Calculated properties

When a substitutional fluorine impurity (F_O) in amorphous In-Ga-Zn-O of composition In:Ga:Zn = 2:1:2 (O site originally coordinated by Zn (1.97 Å) and two In (2.04 and 2.09 Å)) is calculated with HISS (remark: a learned potential made the glass; not checked against measurements; one site in one model), the Fermi level, counted upwards from the conduction band minimum, at which the ion takes two electrons and parts into a neutral O vacancy and a distant ion (charge +1) is 0.78 eV.

We ran HSE06 on r2SCAN geometries on an O atom (bonded to 2 In and 1 Ga; to 2 In and 2 Ga without the defect; 3.11 Å from the defect) at an O vacancy holding one H (charge -1; as H on metal; the missing O was bonded to 1 Ga and 3 Zn; nearest metals Zn at 1.6 Å, Zn at 1.8 Å, Ga at 1.9 Å, Zn at 2.0 Å and In at 3.4 Å) in InGaZnO₄ with an amorphous structure (remark: such values missed their lab check; a learned potential made the glass; metals trap two of the electrons, and in HSE06 such forms are almost never as stable as charge +1; the sign means little, as η is near 1) and found that its nuclear quadrupole coupling constant C_Q of ¹⁷O is 3.92 MHz.

When Si diffusion along the Σ19 (116)[1-10] symmetric tilt grain boundary in bcc Mo is calculated with DFT-PBEsol (remark: the same calculation in r2SCAN missed its lab check), the ΔE_seg (reference: most stable solute site in bulk Mo, negative = segregation favored) is -1.51 eV.

We ran harmonic transition-state theory on rev-vdW-DF2 on the elementary step Ni(CH₂CHCH₂)₂* → Ni(CH₂CHCH₂)* + CH₂CHCH₂* over the Si termination of NiSi₂(111) in the presence of preadsorbed chlorine (7.8 atoms/nm²) (A = 1.15 nm²) (remark: this method missed its lab check on clean surfaces' barriers; it may split as it lands; the surface itself rearranges; the layer rearranges into a higher form than its reference, and a lower one may exist; may be too fast, as any rise to the separated fragments isn't counted) and found that its base-10 logarithm of the forward reaction rate constant in s⁻¹ at 200 °C is -0.1, its base-10 logarithm of the forward reaction rate constant in s⁻¹ at 300 °C is 1.9 and its base-10 logarithm of the forward reaction rate constant in s⁻¹ at 400 °C is 3.3.

We ran transition-state theory on RPBE with r2SCAN+rVV10's prefactor on an isolated V adatom on Cu(110) (remark: the same calculation in r2SCAN+rVV10 missed its lab check on barriers; the adatom is metastable, as it's lower once it enters or rearranges the surface; the prefactor is assumed, and may be tenfold off) and found that its exchange rate per path with a surface atom at 25 °C is 7.3e+08 s⁻¹, its exchange rate per path with a surface atom at 100 °C is 3.7e+09 s⁻¹, its exchange rate per path with a surface atom at 250 °C is 2.3e+10 s⁻¹ and its exchange rate per path with a surface atom at 400 °C is 6.5e+10 s⁻¹.

When gaseous Ru(CO)2(PMe3) (name: dicarbonyl(trimethylphosphine)ruthenium) is calculated with binary-encounter-Bethe (BEB) theory on G0W0 levels//ωB97X-D3(BJ) (remark: not checked against measurements), the peak electron-impact TICS is 27.8 Å² and the electron ionization (EI) cross-section peak energy is 73 eV.

When an O atom (bonded to 1 In, 2 Ga and 1 Zn; 3.79 Å from the defect) at interstitial H (charge -1; as H on metal; nearest metals In at 1.7 Å, In at 3.0 Å, Ga at 3.1 Å, Ga at 3.3 Å and Ga at 3.6 Å) in a-In–Ga–Zn–O with cation ratio In:Ga:Zn = 2:3:1 is calculated with LAK on r2SCAN geometries (remark: such values missed their lab check; a learned potential made the glass; usually not the lowest form at this charge), the nuclear quadrupole coupling constant C_Q of ¹⁷O is 2.84 MHz.

We ran optB88-vdW//rev-vdW-DF2 on the elementary step CH₃CH₂I* ⟶ CH₃CHI* + H* on a Ru(0001) surface precovered with 2,3-dimethylbutadiene at 1.3 nm⁻² (1.59 nm² cell, dmbd: 2,3-dimethylbutadiene) (remark: the same calculation in rev-vdW-DF2 missed its lab check on clean surfaces' barriers; only an estimate, as no saddle converged; further bonds break past the saddle; the top lies below the separated reactants or products) and found that its activation energy (Ea) relative to the adsorbed reactant state is 0.77 eV and its Ea of the reverse step, with the products adsorbed apart as the reference is -0.91 eV.